Relaxed structures from a DFT study of these cases:
- an O vacancy with added NH near the interface of amorphous SiO2 on amorphous InGaZnO4
- an O vacancy near the interface of amorphous SiO2 on amorphous InGaZnO4

They can include metastable forms and reference structures, such as a clean host or a free molecule. Learned potentials proposed many of the starting structures, and made any amorphous part.

A periodic cell (Ga20HIn20NO149Si35Zn20, charge +3, net moment 1 μB), relaxed in r2SCAN:
246
Lattice="11 0 0 0 11 0 0 0 26.3236" pbc="T T T"
O 6.905 4.539 0.013
Si 9.361 10.071 0.085
O 4.744 10.275 0.131
O 7.665 9.972 0.194
Zn 8.907 2.103 0.427
O 9.85 0.525 0.452
O 6.772 1.892 0.469
Zn 0.479 5.808 0.505
O 1.593 7.468 0.508
O 4.69 3.714 0.632
Ga 6.303 0.141 0.725
O 2.148 2.473 0.726
O 2.081 10.369 0.81
In 5.443 5.798 0.936
O 9.576 6.022 0.985
O 6.649 7.495 1.161
O 10.052 9.028 1.15
In 8.649 7.595 1.841
Ga 0.957 8.755 1.833
Zn 3.045 3.859 1.919
O 9.175 3.213 2.012
O 1.143 4.744 2.12
In 1.893 0.976 2.171
O 6.061 10.838 2.511
Zn 4.62 9.412 2.65
Ga 10.788 3.604 2.744
O 4.324 5.42 2.689
O 2.753 8.473 2.828
Zn 7.944 2.384 3.136
O 0.024 7.509 3.058
O 0.735 10.26 3.148
O 3.498 10.954 3.337
O 0.54 2.055 3.384
O 3.231 2.575 3.443
O 6.152 2.863 3.418
O 8.2 8.6 3.625
Zn 3.722 7.021 3.732
Ga 5.539 4.541 3.815
O 6.999 5.67 3.825
Zn 0.893 5.935 3.763
Zn 7.416 10.318 3.847
In 5.025 1.224 4.016
Ga 2.254 9.829 4.134
O 8.557 0.897 4.206
O 5.168 8.284 4.27
O 10.427 4.53 4.374
In 10.639 0.637 4.656
In 9.995 8.223 4.721
Zn 6.864 7.46 4.826
O 2.436 6.173 4.923
Ga 2.543 2.222 5.126
In 8.496 4.986 5.096
O 6.21 10.954 5.307
O 1.725 0.586 5.429
O 4.776 4.636 5.496
O 2.663 9.037 5.716
O 8.601 6.968 5.755
O 10.586 9.87 5.77
O 4.225 1.9 5.934
O 7.407 3.385 6.036
Zn 5.058 9.347 5.987
O 0.196 7.064 6.073
O 1.836 3.561 6.25
Zn 10.875 3.631 6.175
In 7.817 1.257 6.313
O 10.049 1.871 6.338
Ga 3.123 4.992 6.282
Ga 1.912 7.52 6.426
Ga 5.581 3.589 6.825
O 6.214 7.985 6.982
O 9.529 4.838 7.09
In 1.981 10.487 7.236
O 2.959 6.409 7.449
Ga 9.997 6.681 7.43
O 8.162 10.575 7.487
Zn 10.005 9.839 7.6
O 4.245 10.188 7.587
Ga 4.44 1.018 7.669
O 6.05 1.904 7.699
O 3.871 3.905 7.889
O 6.417 4.913 7.948
Ga 7.484 8.917 7.921
Ga 8.097 4.074 8.05
O 2.656 1.243 8.236
O 9.179 8.146 8.224
O 1.507 8.7 8.21
Zn 10.227 1.724 8.347
Ga 2.262 3.022 8.416
Zn 5.653 6.708 8.424
O 8.385 2.297 8.543
O 0.169 0.054 8.56
O 0.45 3.267 8.76
O 0.271 6.205 8.803
In 2.226 6.979 9.374
Ga 6.758 1.618 9.475
O 4.284 7.676 9.528
O 6.808 9.159 9.632
Ga 10.676 4.705 9.656
O 8.814 4.888 9.677
In 4.739 9.664 9.729
O 4.974 0.783 9.76
Zn 4.637 4.16 9.751
Zn 0.991 9.624 10.003
O 2.998 3.058 10.224
O 6.376 3.326 10.268
H 9.194 7.257 10.287
O 6.216 6.209 10.482
O 3.37 5.584 10.603
O 10.366 10.503 10.695
Ga 7.362 4.877 10.812
O 2.83 10.145 10.766
O 7.564 0.67 10.879
In 3.116 1.155 10.958
In 8.316 9.678 10.998
O 1.417 8.017 11.122
N 9.352 7.708 11.196
O 0.394 4.962 11.348
Ga 4.677 6.761 11.318
O 9.674 2.526 11.472
Zn 2.224 4.26 11.522
Ga 10.614 0.984 11.822
O 1.279 1.693 11.978
In 7.733 2.304 12.147
O 4.726 8.487 12.096
In 0.167 6.901 12.371
O 5.653 2.496 12.636
O 7.633 4.426 12.571
Zn 10.348 3.916 12.656
In 2.693 8.948 12.754
O 7.572 9.382 12.985
O 3.529 1.017 13.103
O 4.528 5.702 13.081
O 9.857 10.962 13.241
O 2.157 6.851 13.429
O 2.408 4.157 13.458
Si 4.996 1.36 13.646
Ga 5.718 9.062 13.599
O 5.904 0.043 13.725
O 10.084 5.584 13.664
O 10.389 8.359 13.74
O 1.327 10.18 13.717
In 5.942 4.319 13.878
Si 3.077 5.598 13.921
Zn 8.529 7.924 13.858
In 1.827 2.079 14
O 10.765 2.671 14.139
Si 10.801 9.89 14.089
Zn 7.872 10.996 14.146
O 8.174 1.929 14.218
O 6.609 7.626 14.483
O 4.047 9.142 14.566
O 5.058 2.522 14.8
Si 9.443 2.533 15.078
Si 9.738 5.453 15.247
O 9.038 4.027 15.544
O 3.447 5.572 15.494
O 6.395 5.178 15.603
O 8.639 6.641 15.561
O 10.29 10.096 15.627
Si 6.973 6.64 15.742
O 2.238 1.986 15.934
O 0.063 5.629 16.119
Si 4.021 9.618 16.14
O 9.75 1.574 16.328
O 5.36 10.528 16.293
O 7.879 10.775 16.403
O 2.719 10.469 16.534
Si 9.497 0.018 16.689
O 4.418 3.66 17.046
Si 3.58 5.031 17.032
Si 2.464 0.969 17.148
O 6.602 7.315 17.138
O 4.195 8.396 17.157
Si 6.484 0.123 17.272
O 6.28 1.719 17.409
O 2.079 4.829 17.608
Si 0.585 5.449 17.642
Si 4.947 2.473 17.997
O 4.411 6.027 18.006
Si 5.205 7.426 17.967
O 1.191 0.951 18.13
O 3.763 1.369 18.05
O 9.898 10.707 18.197
O 0.613 6.938 18.275
O 10.564 4.496 18.459
O 6.495 10.429 18.72
Si 10.901 0.692 19.049
O 10.034 2.032 19.296
O 5.354 3.062 19.444
O 5.704 8.011 19.393
O 2.621 8.057 19.621
Si 1.168 7.342 19.731
Si 10.322 3.548 19.755
Si 5.865 9.551 19.936
O 4.34 9.939 20.332
O 0.329 0.013 20.429
O 3.124 3.985 20.427
O 0.173 8.379 20.472
O 1.33 5.993 20.595
O 0.656 3.48 20.651
Si 4.701 3.837 20.696
O 9.098 4.112 20.675
O 5.265 5.348 20.872
Si 3.334 8.798 20.886
Si 1.772 4.532 21.098
Si 0.617 9.701 21.316
O 6.729 9.746 21.272
O 2.179 9.552 21.721
O 4.052 7.644 21.783
O 4.956 3.01 22.058
Si 5.02 6.386 22.09
Si 8.823 3.959 22.263
O 6.48 6.949 22.446
O 7.543 3.025 22.538
O 1.937 4.641 22.699
O 10.812 9.825 22.686
O 8.9 8.032 22.839
Si 6.745 10.357 22.794
O 6.066 0.822 22.861
O 10.19 3.424 22.944
Si 6.116 2.417 23.008
O 8.55 5.395 23.029
O 8.321 10.598 23.124
Si 7.865 6.869 23.225
O 4.388 5.528 23.343
Si 9.434 9.468 23.397
Si 2.94 5.013 23.896
O 6.06 9.379 23.864
Si 10.594 3.435 24.512
O 5.805 2.841 24.554
O 2.372 6.301 24.724
O 0.747 2.339 24.798
O 2.999 3.664 24.818
O 7.601 6.916 24.842
O 9.721 9.41 24.981
O 2.99 0.882 25.149
O 10.912 4.915 25.142
O 2.872 9.051 25.068
O 9.132 3.167 25.223
Si 2.249 2.336 25.422
In 8.728 5.252 25.614
In 6.201 8.429 25.625
Si 2.787 7.536 25.687
Si 3.156 10.432 25.901
Si 5.981 3.195 26.115
O 4.338 7.241 26.172

A periodic cell (Ga20HIn20NO149Si35Zn20, charge +3, net moment 1 μB), relaxed in r2SCAN:
246
Lattice="11 0 0 0 11 0 0 0 26.3236" pbc="T T T"
Si 9.321 10.112 0.101
O 7.632 9.991 0.17
O 4.705 10.268 0.191
O 6.73 1.905 0.425
O 1.564 7.468 0.524
O 9.752 0.571 0.552
Zn 8.824 2.175 0.645
O 4.663 3.77 0.589
Zn 0.466 5.79 0.572
Ga 6.283 0.167 0.724
O 2.163 2.515 0.734
O 2.024 10.403 0.814
In 5.432 5.814 0.908
O 9.552 6 1.007
O 10.012 9.048 1.149
O 6.661 7.494 1.166
Zn 3.025 3.895 1.945
In 8.654 7.582 1.892
Ga 0.931 8.767 1.852
In 1.846 1.023 2.176
O 9.045 3.22 2.249
O 1.072 4.75 2.205
O 6.064 10.837 2.505
Zn 4.581 9.437 2.57
O 4.316 5.456 2.67
O 2.717 8.494 2.817
Ga 10.703 3.648 2.887
O 10.971 7.515 3.074
O 6.02 2.896 3.187
O 0.712 10.27 3.161
O 3.486 10.975 3.28
O 0.46 2.053 3.379
O 3.152 2.583 3.438
Zn 7.854 2.507 3.55
Zn 3.684 7.039 3.708
O 8.194 8.588 3.677
Ga 5.556 4.568 3.773
O 7.022 5.686 3.927
Zn 0.832 5.952 3.864
Zn 7.377 10.3 3.862
In 5 1.258 3.952
Ga 2.254 9.87 4.128
O 5.148 8.304 4.214
O 8.525 0.829 4.3
O 10.37 4.575 4.518
In 10.643 0.621 4.678
Zn 6.846 7.467 4.834
In 10 8.219 4.784
O 2.432 6.205 4.939
Ga 2.535 2.259 5.145
O 6.127 10.918 5.261
O 1.758 0.599 5.399
O 4.773 4.636 5.442
In 8.412 4.995 5.363
O 7.317 3.185 5.601
O 2.698 9.06 5.695
O 10.614 9.861 5.816
O 4.25 1.94 5.9
O 8.615 7.017 5.882
Zn 4.97 9.352 5.913
O 0.224 7.037 6.122
O 10.113 1.876 6.343
O 1.856 3.603 6.27
Zn 10.858 3.681 6.318
Ga 3.151 5.009 6.258
In 7.938 1.267 6.417
Ga 1.945 7.559 6.483
Ga 5.631 3.534 6.699
O 6.172 7.985 6.881
In 1.948 10.525 7.235
O 9.424 4.799 7.294
O 3.166 6.463 7.417
Ga 9.998 6.655 7.486
O 4.268 10.186 7.534
O 8.14 10.485 7.486
Ga 4.477 1.013 7.61
O 6.11 1.874 7.614
O 6.524 4.931 7.684
Zn 10.005 9.826 7.665
O 3.981 3.955 7.891
Ga 7.485 8.796 7.895
Zn 5.307 6.623 8.056
O 2.73 1.287 8.225
O 1.589 8.643 8.156
Zn 10.361 1.691 8.368
O 9.188 8.109 8.354
O 0.294 0.001 8.495
O 8.462 2.245 8.473
Ga 2.396 3.078 8.454
Ga 7.955 4.071 8.557
O 0.558 3.27 8.771
O 0.35 6.177 8.781
Ga 6.741 1.575 9.409
In 2.238 7.02 9.4
O 4.336 7.659 9.478
O 6.822 9.11 9.614
O 5.005 0.736 9.684
Ga 10.771 4.695 9.673
In 4.737 9.638 9.691
Zn 4.866 4.255 9.792
O 8.922 4.889 9.931
O 6.615 3.342 10.01
Zn 0.9 9.687 9.997
O 3.174 3.089 10.245
O 6.125 5.959 10.476
O 3.359 5.647 10.595
H 9.238 7.539 10.633
O 2.826 10.132 10.715
O 10.25 10.385 10.844
O 7.521 0.826 10.904
In 3.121 1.147 10.88
In 8.248 9.913 10.853
O 1.356 8.057 11.127
Ga 7.774 5.722 11.179
O 0.527 4.979 11.34
Ga 4.7 6.77 11.294
O 9.79 2.518 11.433
Zn 2.365 4.269 11.534
N 9.001 7.155 11.563
Ga 10.588 0.906 11.864
O 1.292 1.595 11.947
In 7.786 2.671 11.883
O 4.751 8.51 12.041
O 5.72 2.564 12.54
In 0.311 6.861 12.479
Zn 10.597 3.839 12.636
O 7.64 4.633 12.642
In 2.715 9.012 12.728
O 7.612 9.413 12.781
O 3.627 1.015 13.001
O 4.562 5.711 13.071
O 9.906 0.029 13.421
O 2.241 6.888 13.441
Si 5.095 1.397 13.53
O 2.444 4.16 13.463
Ga 5.762 9.104 13.536
Zn 8.585 7.898 13.561
O 5.988 0.064 13.66
O 10.259 5.494 13.669
O 10.456 8.388 13.698
O 1.371 10.227 13.767
Zn 7.948 0.137 13.903
In 5.975 4.337 13.899
Si 3.128 5.6 13.921
In 1.883 1.966 13.963
O 8.215 2.072 14.03
O 10.858 2.648 14.14
Si 10.849 9.89 14.169
O 6.707 7.701 14.377
O 4.094 9.195 14.514
O 5.109 2.523 14.723
Si 9.469 2.536 14.992
Si 9.801 5.44 15.226
O 8.704 6.65 15.422
O 9.1 4.02 15.532
O 3.482 5.592 15.491
O 6.411 5.28 15.583
Si 7.057 6.721 15.656
O 10.37 10.014 15.719
O 2.342 1.977 15.887
O 0.091 5.649 16.145
Si 4.062 9.646 16.102
O 9.732 1.534 16.221
O 5.38 10.576 16.26
O 7.897 10.761 16.405
O 2.749 10.466 16.532
Si 9.507 10.997 16.672
O 4.445 3.676 17.027
Si 3.635 5.065 17.029
O 6.684 7.415 17.05
Si 2.507 0.975 17.128
O 4.248 8.404 17.095
Si 6.516 0.147 17.244
O 6.306 1.746 17.387
O 2.136 4.9 17.63
Si 0.625 5.485 17.659
Si 5.291 7.463 17.899
O 3.789 1.386 18.048
Si 4.974 2.491 17.98
O 4.519 6.051 17.966
O 1.203 0.998 18.072
O 9.902 10.763 18.202
O 0.62 6.979 18.279
O 10.624 4.53 18.502
O 6.494 10.477 18.709
Si 10.933 0.731 19.023
O 10.075 2.071 19.303
O 5.759 8.041 19.34
O 5.366 3.091 19.428
O 2.634 8.064 19.628
Si 1.169 7.375 19.736
Si 10.361 3.577 19.787
Si 5.883 9.573 19.909
O 4.355 9.942 20.312
O 0.404 0.049 20.392
O 3.14 4.057 20.406
O 0.182 8.421 20.474
O 1.306 6.025 20.604
O 0.679 3.497 20.707
Si 4.712 3.868 20.677
O 9.137 4.133 20.719
O 5.307 5.364 20.887
Si 3.354 8.808 20.883
Si 1.789 4.575 21.102
Si 0.644 9.745 21.303
O 6.729 9.756 21.264
O 2.2 9.562 21.727
O 4.088 7.661 21.778
O 4.937 3.022 22.035
Si 5.055 6.407 22.098
Si 8.828 3.973 22.298
O 7.521 3.071 22.55
O 6.519 6.97 22.454
O 1.967 4.69 22.699
O 10.817 9.896 22.662
O 6.062 0.844 22.841
Si 6.737 10.376 22.782
O 8.942 8.065 22.881
Si 6.094 2.438 22.991
O 10.146 3.391 23.032
O 8.581 5.417 23.079
O 8.312 10.624 23.11
Si 7.897 6.903 23.244
O 4.418 5.561 23.362
Si 9.453 9.529 23.395
Si 2.966 5.036 23.901
O 6.054 9.409 23.868
O 5.766 2.865 24.529
Si 10.591 3.404 24.587
O 2.383 6.306 24.748
O 0.763 2.324 24.828
O 3.004 3.672 24.801
O 7.618 6.955 24.86
O 9.752 9.535 24.982
O 2.838 9.067 25.092
O 3.01 0.898 25.175
O 10.913 4.908 25.177
Si 2.271 2.355 25.434
O 9.175 3.147 25.385
In 8.723 5.267 25.606
In 6.202 8.448 25.629
Si 2.767 7.55 25.709
Si 3.126 10.445 25.928
Si 5.954 3.217 26.089
O 4.326 7.284 26.195
O 6.899 4.55 26.305

A periodic cell (Ga20HIn20NO149Si35Zn20, charge +4), relaxed in r2SCAN:
246
Lattice="11 0 0 0 11 0 0 0 26.3236" pbc="T T T"
O 6.883 4.53 -0.002
Si 9.307 10.082 0.103
O 7.619 9.956 0.158
O 4.708 10.239 0.179
O 6.72 1.879 0.416
O 1.55 7.445 0.534
O 9.73 0.538 0.574
Zn 8.817 2.148 0.637
O 4.652 3.74 0.604
Zn 0.449 5.773 0.58
Ga 6.277 0.139 0.728
O 2.163 2.463 0.75
O 2.04 10.36 0.825
In 5.41 5.788 0.925
O 9.533 5.993 1.007
O 6.603 7.493 1.191
O 9.995 9.017 1.153
Zn 3.032 3.844 1.95
In 8.602 7.569 1.867
Ga 0.948 8.74 1.857
In 1.886 0.972 2.197
O 9.066 3.198 2.233
O 1.08 4.703 2.188
O 6.081 10.787 2.51
Zn 4.615 9.376 2.606
O 4.312 5.404 2.691
O 2.748 8.446 2.833
Ga 10.726 3.589 2.883
O 0.018 7.476 3.078
O 6.028 2.84 3.19
O 0.749 10.235 3.155
O 3.514 10.914 3.321
O 0.486 2.005 3.39
Zn 7.864 2.435 3.488
O 3.176 2.531 3.455
Zn 3.702 6.989 3.736
O 8.189 8.524 3.689
Ga 5.553 4.508 3.786
Zn 0.875 5.898 3.824
O 7.024 5.627 3.915
Zn 7.407 10.256 3.871
In 5.033 1.197 3.983
O 5.168 8.241 4.248
Ga 2.268 9.804 4.151
O 8.564 0.794 4.265
O 10.399 4.529 4.51
In 10.664 0.56 4.668
In 9.996 8.125 4.767
Zn 6.844 7.392 4.856
O 2.433 6.159 4.954
Ga 2.574 2.2 5.167
In 8.426 4.907 5.319
O 6.17 10.88 5.288
O 1.789 0.545 5.422
O 4.787 4.606 5.464
O 7.298 3.138 5.608
O 2.711 8.976 5.721
O 10.7 9.763 5.743
O 4.292 1.895 5.929
O 8.598 6.933 5.871
Zn 5.016 9.302 5.947
O 0.17 6.951 6.171
O 10.112 1.853 6.31
O 1.884 3.525 6.311
Zn 10.891 3.659 6.313
Ga 3.165 4.962 6.283
In 7.908 1.227 6.373
Ga 1.882 7.495 6.478
Ga 5.658 3.506 6.731
O 6.232 7.935 6.904
In 2.088 10.476 7.241
O 9.415 4.723 7.27
O 8.301 10.452 7.342
O 2.863 6.304 7.492
Ga 9.902 6.558 7.476
Ga 4.559 0.99 7.645
Zn 10.136 9.738 7.589
O 4.311 10.165 7.568
O 6.183 1.832 7.68
O 6.588 4.897 7.707
Ga 7.539 8.857 7.809
O 4.029 3.898 7.89
O 1.57 8.624 8.187
O 2.815 1.249 8.296
Zn 10.387 1.641 8.273
O 9.21 8.092 8.318
O 0.367 0.002 8.401
Ga 2.411 3.045 8.441
Zn 5.723 6.623 8.361
O 8.53 2.194 8.522
Ga 8.002 4.029 8.579
O 0.572 3.244 8.773
O 0.171 6.17 8.997
In 2.32 6.978 9.407
O 4.379 7.664 9.438
Ga 6.867 1.471 9.53
O 6.888 9.233 9.505
H 10.728 6.75 9.635
O 5.119 0.703 9.779
Zn 4.897 4.16 9.759
In 4.813 9.62 9.751
Zn 0.994 9.686 9.914
O 6.666 3.307 9.968
O 8.921 4.905 9.974
Ga 10.653 4.166 10.113
O 3.188 3.086 10.238
O 6.27 6.134 10.38
O 3.526 5.614 10.55
In 8.519 9.454 10.748
O 2.857 10.124 10.721
O 10.361 10.418 10.667
In 3.198 1.148 10.867
O 7.817 0.783 11.037
O 1.356 8.055 11.037
O 9.924 2.687 11.169
Ga 7.911 5.967 11.194
Ga 4.795 6.781 11.303
O 0.631 4.993 11.425
Zn 2.512 4.316 11.534
Ga 10.584 1.007 11.616
N 9.021 7.448 11.574
In 7.904 2.922 11.776
O 1.321 1.53 11.89
O 4.785 8.55 12.018
O 5.81 2.563 12.385
In 0.141 6.981 12.356
O 7.568 4.814 12.602
In 2.715 9.019 12.69
O 7.58 9.446 12.674
O 3.688 1.035 12.967
O 4.551 5.811 13.069
O 9.901 0.083 13.164
Zn 7.913 0.306 13.179
Zn 0.394 4.086 13.195
O 2.191 7.035 13.389
Si 5.154 1.527 13.486
O 2.383 4.36 13.463
Zn 8.499 7.929 13.526
Ga 5.729 9.228 13.545
O 6.021 0.136 13.619
O 10.322 5.608 13.71
O 10.4 8.463 13.696
O 8.264 2.119 13.809
O 1.315 10.285 13.765
In 5.934 4.306 13.87
Si 3.105 5.779 13.912
In 1.808 1.418 13.959
O 10.899 2.538 14.131
Si 10.738 9.98 14.079
O 6.673 7.873 14.424
O 4.04 9.307 14.485
O 5.109 2.558 14.718
Si 9.44 2.549 14.881
Si 9.729 5.504 15.211
O 9.05 4.048 15.361
O 8.623 6.7 15.373
O 6.312 5.382 15.502
O 3.408 5.765 15.492
Si 6.978 6.803 15.642
O 10.238 10.184 15.592
O 2.263 2.009 15.81
Si 4.018 9.734 16.089
O 9.539 1.614 16.177
O 10.962 5.661 16.205
O 5.316 10.671 16.262
O 2.69 10.549 16.512
O 7.818 10.737 16.595
Si 9.393 0.073 16.654
O 4.42 3.803 16.994
Si 3.564 5.164 17.005
Si 2.473 1.069 17.104
O 6.618 7.435 17.069
O 4.198 8.481 17.066
Si 6.433 0.227 17.289
O 6.281 1.838 17.377
O 2.072 4.917 17.592
Si 0.558 5.488 17.689
Si 4.955 2.606 17.931
Si 5.218 7.535 17.9
O 3.76 1.506 17.985
O 4.408 6.145 17.983
O 1.196 1.147 18.075
O 9.967 10.799 18.121
O 0.573 6.974 18.323
O 10.586 4.514 18.536
O 6.289 10.616 18.777
Si 10.931 0.763 18.999
O 10.026 2.059 19.34
O 5.669 8.123 19.339
O 5.324 3.182 19.396
O 2.571 8.055 19.701
Si 10.323 3.566 19.82
Si 1.101 7.368 19.787
Si 5.764 9.64 19.946
O 0.445 0.038 20.331
O 3.099 4.103 20.415
O 4.248 9.963 20.42
O 0.103 8.423 20.498
O 0.649 3.477 20.729
Si 4.675 3.915 20.669
O 9.103 4.135 20.746
O 1.22 6.021 20.665
O 5.27 5.407 20.903
Si 3.272 8.798 20.968
Si 1.741 4.572 21.131
Si 0.578 9.757 21.299
O 6.656 9.777 21.285
O 2.1 9.525 21.81
O 4.033 7.663 21.853
O 4.918 3.046 22.012
Si 5.013 6.414 22.14
Si 8.795 3.968 22.321
O 6.476 6.98 22.506
O 7.496 3.057 22.57
O 10.689 9.993 22.605
O 1.935 4.654 22.728
Si 6.647 10.385 22.803
O 5.982 0.854 22.856
O 8.904 8.068 22.894
Si 6.051 2.45 22.99
O 10.122 3.386 23.043
O 8.543 5.41 23.114
O 8.211 10.614 23.186
Si 7.866 6.903 23.272
O 4.389 5.537 23.389
Si 9.39 9.542 23.401
Si 2.94 5.003 23.923
O 5.95 9.411 23.879
O 5.733 2.875 24.531
Si 10.579 3.384 24.592
O 0.744 2.303 24.844
O 2.987 3.641 24.824
O 2.346 6.269 24.768
O 7.599 6.964 24.891
O 9.755 9.539 24.976
O 2.829 9.033 25.091
O 2.992 0.862 25.174
O 10.89 4.889 25.189
Si 2.256 2.317 25.447
O 9.16 3.13 25.391
In 8.7 5.25 25.608
In 6.146 8.432 25.638
Si 2.747 7.519 25.713
Si 3.124 10.411 25.924
Si 5.94 3.196 26.093
O 4.304 7.244 26.195

A periodic cell (Ga20HIn20NO149Si35Zn20, charge +4), relaxed in r2SCAN:
246
Lattice="11 0 0 0 11 0 0 0 26.3236" pbc="T T T"
Si 9.3 10.089 0.103
O 7.615 9.967 0.168
O 4.711 10.246 0.159
O 6.726 1.885 0.429
O 1.554 7.456 0.526
O 9.734 0.549 0.551
Zn 8.817 2.158 0.64
O 4.657 3.746 0.591
Zn 0.455 5.781 0.566
Ga 6.269 0.148 0.726
O 2.171 2.491 0.741
O 2.038 10.379 0.825
In 5.413 5.792 0.908
O 9.539 5.998 0.995
O 6.623 7.483 1.175
O 9.993 9.033 1.159
In 8.616 7.566 1.88
Ga 0.935 8.752 1.852
Zn 3.022 3.867 1.956
In 1.875 0.999 2.188
O 9.041 3.213 2.234
O 1.067 4.729 2.19
O 6.059 10.802 2.506
Zn 4.604 9.395 2.61
O 4.307 5.419 2.677
O 2.743 8.465 2.828
Ga 10.703 3.622 2.874
O 10.987 7.502 3.075
O 6.008 2.863 3.191
O 0.728 10.242 3.166
O 0.449 2.021 3.349
O 3.499 10.94 3.315
Zn 7.849 2.486 3.525
O 3.144 2.551 3.46
Zn 3.686 6.997 3.721
O 8.173 8.559 3.677
Ga 5.549 4.536 3.785
Zn 0.836 5.926 3.839
O 7.013 5.658 3.934
Zn 7.391 10.288 3.86
In 5.012 1.222 3.987
Ga 2.26 9.83 4.139
O 8.547 0.82 4.282
O 5.155 8.244 4.252
O 10.376 4.548 4.507
In 10.655 0.602 4.664
In 9.985 8.195 4.769
O 2.416 6.178 4.941
Zn 6.844 7.432 4.875
Ga 2.556 2.233 5.18
O 6.148 10.888 5.275
O 1.754 0.582 5.428
In 8.411 4.952 5.364
O 4.77 4.607 5.456
O 7.31 3.154 5.588
O 2.668 9.028 5.718
O 8.588 6.983 5.85
O 10.573 9.849 5.798
O 4.262 1.91 5.936
Zn 4.991 9.327 5.946
O 0.18 7.03 6.126
O 10.135 1.869 6.336
O 1.876 3.577 6.309
Zn 10.882 3.687 6.303
Ga 3.16 5.002 6.281
In 7.922 1.236 6.377
Ga 1.904 7.522 6.469
Ga 5.634 3.506 6.72
O 6.197 7.945 6.911
O 9.446 4.781 7.282
In 1.997 10.509 7.258
O 3.028 6.42 7.447
Ga 9.984 6.637 7.511
O 8.141 10.51 7.513
O 6.146 1.83 7.617
Zn 10.008 9.828 7.646
O 4.252 10.162 7.556
Ga 4.506 0.986 7.665
O 6.578 4.902 7.671
O 4.022 3.943 7.917
Ga 7.484 8.826 7.906
Zn 5.515 6.57 8.247
O 1.547 8.667 8.205
O 2.746 1.28 8.275
Zn 10.39 1.703 8.336
O 9.19 8.128 8.303
O 8.517 2.212 8.448
O 0.286 0.006 8.504
Ga 2.416 3.083 8.458
Ga 7.972 4.019 8.573
O 0.578 3.271 8.799
O 0.306 6.196 8.823
Ga 6.839 1.429 9.389
In 2.225 7.001 9.395
O 4.337 7.61 9.473
O 6.794 9.092 9.604
O 5.045 0.697 9.688
Ga 10.749 4.69 9.682
In 4.733 9.596 9.728
Zn 4.917 4.141 9.84
O 6.675 3.231 9.947
O 8.905 4.901 9.921
Zn 0.897 9.647 9.975
O 3.204 3.103 10.261
O 6.062 5.864 10.426
O 3.269 5.677 10.658
O 2.817 10.126 10.711
H 9.496 7.335 10.803
O 10.288 10.343 10.82
O 7.663 0.672 10.872
In 3.137 1.146 10.879
In 8.293 9.612 10.956
O 1.332 8.056 11.134
Ga 7.768 5.798 11.156
Ga 4.674 6.723 11.329
O 9.767 2.522 11.414
O 0.477 4.973 11.369
Zn 2.316 4.247 11.53
N 8.741 7.4 11.496
Ga 10.582 0.9 11.808
In 7.741 2.634 11.818
O 1.274 1.627 11.907
O 4.761 8.503 12.03
O 5.719 2.516 12.406
In 0.355 6.854 12.533
Zn 10.491 3.86 12.632
O 7.623 4.623 12.575
In 2.723 9.033 12.721
O 3.586 1.057 12.987
O 7.58 9.518 12.959
O 4.569 5.679 13.066
O 9.879 0.045 13.359
O 2.27 6.908 13.449
Si 5.057 1.496 13.524
O 2.407 4.188 13.463
Zn 8.542 7.854 13.51
Ga 5.75 9.146 13.554
O 5.91 0.128 13.696
O 10.218 5.516 13.665
O 10.417 8.392 13.652
O 1.336 10.221 13.725
Zn 7.886 0.208 13.869
In 1.889 2.033 13.938
In 5.973 4.234 13.885
Si 3.143 5.601 13.921
O 8.19 2.099 14.035
O 10.826 2.675 14.112
Si 10.809 9.901 14.121
O 6.648 7.617 14.273
O 4.082 9.205 14.513
O 4.977 2.562 14.726
Si 9.454 2.552 14.994
Si 9.761 5.463 15.233
O 8.661 6.667 15.414
O 9.083 4.033 15.535
O 3.467 5.611 15.494
O 6.405 5.24 15.55
Si 7.002 6.701 15.596
O 10.334 10.028 15.671
O 2.174 2.034 15.914
O 0.053 5.681 16.144
Si 4.035 9.677 16.096
O 9.737 1.543 16.209
O 5.374 10.559 16.286
O 7.884 10.784 16.408
O 2.724 10.531 16.466
Si 9.492 0.003 16.65
Si 3.601 5.09 17.032
O 6.585 7.445 16.954
Si 2.464 1.01 17.117
O 4.441 3.726 17.063
O 4.158 8.443 17.11
Si 6.508 0.166 17.246
O 6.297 1.765 17.375
O 2.1 4.904 17.618
Si 0.592 5.495 17.657
Si 5.235 7.499 17.868
O 3.768 1.423 17.995
Si 4.971 2.513 17.968
O 4.462 6.092 17.971
O 1.207 0.99 18.121
O 9.905 10.757 18.174
O 0.599 6.981 18.291
O 10.59 4.533 18.492
O 6.493 10.519 18.723
Si 10.901 0.726 19.029
O 10.046 2.071 19.291
O 5.758 8.066 19.295
O 5.354 3.07 19.437
O 2.62 8.066 19.631
Si 1.159 7.369 19.745
Si 10.335 3.579 19.778
Si 5.877 9.586 19.893
O 4.348 9.945 20.308
O 0.351 0.046 20.407
O 3.122 4.034 20.407
O 0.173 8.413 20.487
O 1.308 6.018 20.61
O 0.657 3.494 20.692
Si 4.696 3.856 20.678
O 9.118 4.131 20.721
O 5.281 5.358 20.88
Si 3.345 8.814 20.881
Si 1.773 4.56 21.1
Si 0.63 9.74 21.309
O 6.721 9.744 21.256
O 2.192 9.58 21.718
O 4.082 7.667 21.774
O 4.928 3.016 22.04
Si 5.034 6.401 22.092
Si 8.815 3.962 22.299
O 6.502 6.955 22.452
O 7.515 3.052 22.551
O 1.946 4.662 22.701
O 10.81 9.879 22.675
O 6.051 0.83 22.842
Si 6.729 10.367 22.769
O 8.928 8.044 22.884
Si 6.085 2.426 22.992
O 10.137 3.379 23.029
O 8.56 5.399 23.097
O 8.305 10.606 23.109
Si 7.875 6.889 23.248
O 4.391 5.559 23.355
Si 9.443 9.504 23.398
Si 2.947 5.019 23.898
O 6.055 9.389 23.854
O 5.764 2.851 24.532
Si 10.587 3.389 24.581
O 2.354 6.285 24.749
O 0.758 2.315 24.836
O 2.998 3.659 24.805
O 7.591 6.946 24.863
O 9.734 9.514 24.986
O 2.825 9.048 25.087
O 2.999 0.879 25.174
O 10.895 4.897 25.174
Si 2.269 2.338 25.439
O 9.173 3.134 25.387
In 8.704 5.255 25.596
In 6.168 8.435 25.631
Si 2.751 7.531 25.703
Si 3.124 10.425 25.922
Si 5.951 3.196 26.092
O 4.309 7.256 26.183
O 6.893 4.531 26.317
